Calculated properties

compound, space group, system, method, remark, result
clean W(110) surface, -, "C atom (bonded to H and 2 C, and to 2 W of the surface) of intact adsorbed Ru(EtCp)2, surface concentration Γ = 0.88 nm⁻²", PBEsol ΔSCF on r2SCAN+rVV10 geometries, "not checked against measurements; partly dissociated, with a bond stretched by over 18%", "core-level C 1s binding-energy shift (relative to C bonded to H, 2 C and Ru in gaseous Ru(EtCp)2, 1.43, 1.43 and 2.18 Å from its heavy neighbours, after adding the adsorbate-free surface's work function) -0.16 eV"
an O vacancy near the interface of amorphous Al2O3 on amorphous InGaZnO4, -, 0.6 Å into the amorphous Al2O3 from interface 1, TASK, one site in one model; one charge is only metastable; a lower structure may be missing; the same calculation in HSE06 missed its lab check, transition level above valence band of amorphous InGaZnO4 (+2/0) 3.71 eV
m-HfO2, -, "O vacancy neighboring Nb on the Hf site, 3-coordinate O site, mean O–Hf bond length 2.08 Å, spin-only moments 1 μB (charge -2) and 2 μB (charge -3), charge -2 in a higher-lying local minimum", HSE06, the spin is unsure, transition level above valence band (-2/-3) 5.29 eV; transition level below conduction band (-2/-3) 0.43 eV
a-InGaZnO4, -, "O atom (bonded to 1 In, 1 Ga and 2 Zn; 2.93 Å from the defect) at interstitial H (charge -1; as H on metal; nearest metals Ga at 1.7 Å, Zn at 1.8 Å, Ga at 2.9 Å, Zn at 2.9 Å and Ga at 3.2 Å)", r2SCAN, such values missed their lab check; a learned potential made the glass; usually not the lowest form at this charge, quadrupole coupling C_Q of ¹⁷O 2.98 MHz; field-gradient asymmetry η 0.48
Nb substituting for W in an isolated 2H-WSe2 monolayer biaxially compressed by 2%, -, -, dielectric-dependent range-separated hybrid r2SCAN, -, most stable charge with Fermi level in mid gap -1 e; highest stable charge 0.00 e; lowest stable charge -1 e
4H-SiC (P63mc) with B on 1.56% of the Si sites (7.6×10²⁰ cm⁻³), -, "periodic array of neutral dopants, site beside 4 C (hexagonal), at the undoped r2SCAN lattice, site symmetry 3m, no spin-orbit coupling", HSE06 on r2SCAN geometries, "not checked against measurements; another form is close in energy, and other methods may prefer it", "band velocity relative to the undoped band's (corrected for the array's band folding, at the Fermi surface) 1.04; spectral weight kept by the unfolded band (at the Fermi surface) 88 %; share of the band on B (at the Fermi surface) 1.5 %; share of the band on the replaced atom before doping (at the Fermi surface) 0.4 %"
clean Cu(111) surface, -, "reaction [C5H4N]* + MoO2Cl2 → Cl* + [C5H4N]MoO2Cl* at a full inhibitor layer of pyridine (bound by pyridine → C5H4N* + ½ H2; 4.7 per nm²), 1.48 nm² supercell, gas pressure 10 Pa", transition-state theory on r2SCAN+rVV10, "not checked against measurements; from a constrained structure, not a true saddle; the adsorbed precursor is ionized, so this holds only at about one per cell; the product can fall back, so it assumes a further step that takes 1 s; with estimated vibrations", "log10 of the net rate per site in s⁻¹, ignoring competing reactions (250 °C) -14.8; log10 of the net rate per site in s⁻¹, ignoring competing reactions (400 °C) -14.3; log10 of the net rate per site in s⁻¹, ignoring competing reactions (550 °C) -14.0"
reaction Si(CH3)2(N(C(CH3)(NCH3))(CH3))* → Me-amd* + Si(CH3)2* on Ru(0001), -, "Me-amd: N,N'-dimethylacetamidinate", RPBE//rev-vdW-DF2, -, activation barrier from the adsorbed reactant 0.19 eV
Σ11 (110) twist grain boundary in bcc Mo, -, -, PBEsol, not checked against measurements, work of separation 5.21 J/m²
clean Rh(111) surface, -, "Hf atom (bonded to 4 N, and to 3 Rh of the surface) of intact adsorbed Hf(NMe2)4, surface concentration Γ = 1.01 nm⁻²", PBEsol ΔSCF on r2SCAN+rVV10 geometries, not checked against measurements; less sure for a transition metal in a compound, "core-level Hf 4f7/2 binding-energy shift (relative to Hf bonded to 4 N in gaseous Hf(NMe2)4, after adding the adsorbate-free surface's work function) 0.25 eV"
the reactant complex of the gas-phase reaction CH3C(O)OH + cyclo[OSiH2OSiH2OSiH2OSiH2] → CH3C(O)OSiH2OSiH2OSiH2OSiH2OH, -, singlet; second reactant: a molecular model of a siloxane ring of four Si; surface modeled: silica, ωB97X-D3(BJ), -, Si-O distance (bond that the reaction forms) 3.08 Å; Si-O Mayer bond order (bond that the reaction forms) 0.04
4H-SiC, P63mc, "B on Si's site next to a vacancy of Si, on the hexagonal site of Si and the hexagonal site of Si, net spin 2 μB at charge -1 and 3 μB at charge -2, in a metastable form at charge -1", r2SCAN, "may be a broken-symmetry spin state; the spin is unsure; the pair isn't bound at some charges; such barriers missed their lab check, and real ones can be far lower", classical capture barrier from the configuration-coordinate curves (electron capture at charge -1) 1.22 eV; Marcus capture barrier (electron capture at charge -1) 1.22 eV; classical capture barrier from the configuration-coordinate curves (hole capture at charge -2) 1.80 eV; Marcus capture barrier (hole capture at charge -2) 1.62 eV
"hydroxylated α-Al2O3(0001) with 15.3 × 10¹⁴ bridging OH cm⁻², after replacing 0.7 × 10¹⁴ OH cm⁻² by F", -, "reaction OH(surface) + HF(g) → F(surface) + H2O(g), 1.37 nm² supercell", rev-vdW-DF2//r2SCAN+rVV10, not checked against measurements, mean reaction energy (from zero up to this coverage) -0.69 eV
amorphous indium-gallium oxide (3:1 In:Ga), -, "In atom (bonded to 5 O and 1 H; to 5 O without the defect; 2.09 Å from the defect) at an O vacancy holding one H (charge +1; as H on metal; the missing O was bonded to 4 In; nearest metals In at 2.1 Å, In at 2.2 Å, In at 2.3 Å, In at 3.0 Å and Ga at 3.3 Å)", r2SCAN, "not checked against measurements; a learned potential made the glass; without the cell's charged background, about 0.2 eV higher per unit of positive charge; with the core hole its sign may differ", initial-state In 1s binding-energy shift (relative to its element's mean in the defect-free film) 0.26 eV; initial-state In 1s binding-energy shift (relative to the same atom without the defect) 0.02 eV
polar orthorhombic (Pca21) ZrO2, -, "(111) film at +3% biaxial strain, uniform polarization reversal with oxygen crossing the cation planes, through Pbcm", r2SCAN+rVV10, -, mean travel of the anions relative to the cations 0.804 Å; effective charge of an anion over its travel -2.03 e
Ta3N5 (tantalum nitride), Cmcm, Cu at an interstitial site, DD-RSH-CAM, a lower state may be missing; this method missed its lab check on levels, zero phonon line (electron capture at charge +2) 1.22 eV; relaxation energy (electron capture at charge +2) 0.69 eV; mean phonon energy (electron capture at charge +2) 59 meV; lower bound on the Huang Rhys factor (electron capture at charge +2) 11.8; classical barrier to nonradiative capture (electron capture at charge +2) 0.10 eV; emission peak if radiative (electron capture at charge +2) 0.53 eV